Calculations on Zr2Rh5Ir [Pbam, #55] with r²SCAN yield an energy of formation of -0.75 eV/atom. With r²SCAN+rVV10, we obtain for C12H22Au2Cl6F4P2 [C2/m] an energy of formation of -0.39 eV/atom. Calculations on K3WF7 [Cm] with r²SCAN+U yield an energy of formation of -2.97 eV/atom. With r²SCAN+rVV10, we obtain for Li2Ca2BiSb [P-6m2] an energy of formation of -1.01 eV/atom. With r²SCAN, we obtain for Er11In6Ge4 [I4/mmm, #139] an energy of formation of -0.80 eV/atom. Calculations on Zr2Ni2Sn [Cmmm, #65] with r²SCAN yield an energy of formation of -0.56 eV/atom. Calculations on Y2Al [Cmcm, #63] with r²SCAN yield an energy of formation of -0.29 eV/atom. With r²SCAN, we obtain for SrPdZnSb2 [P4/nmm] an energy of formation of -0.69 eV/atom.